Task: estimate the r2SCAN+rVV10 shifted to the HSE06 gap result for In5Br4Cl in R-3m.
Answer: refractive index n (λ → ∞) 2.47, ε_inf 6.09, 589 nm refractive index 2.75, zero-frequency electronic birefringence Δn(0) 0.009, birefringence at 589 nm 0.025 and direct optical absorption onset E_onset at 1 μm⁻¹ 1.64 eV

Task: estimate the DFT-r2SCAN result for MgIr6Ga5 in Cmmm.
Answer: plasma frequency 4.86 eV, RMS Fermi velocity 10.4 ×10⁵ m/s, bulk resistivity × electron mean free path 23.6 ×10⁻¹⁶ Ω m², minimum unscreened plasma frequency 4.72 eV, max. plasma freq. 4.96 eV and ρλ along the most favorable axis 22.7 ×10⁻¹⁶ Ω m²

Task: estimate the DFT-r2SCAN result for Zr3GeN2 in P63/mmc.
Answer: real part of the dielectric constant at a wavelength of 633 nm -15 and imaginary part of the dielectric function at 633 nm 24

Task: estimate the DFT-r2SCAN result for Ca2Os2O7 in C2.
Answer: B/G ratio 1.90, longitudinal wave velocity 6.35 km s⁻¹, transverse speed of sound 3.53 km s⁻¹, average elastic wave velocity v_m 3.93 km s⁻¹, Debye temperature (Θ_D) 507 K and lower limit of lattice thermal conductivity 1.4 W/(m·K)